Simulation summary

CH$_3$C(CH$_3$)NH* on W(110); rev-vdW-DF2; shortest bond from adsorbate H to surface W 2.15 Å; shortest bond from adsorbate C to surface W 2.24 Å; shortest bond from adsorbate N to surface W 2.17 Å; longest C-C bond length within the adsorbate 1.53 Å; C-N bond length within the adsorbate 1.49 Å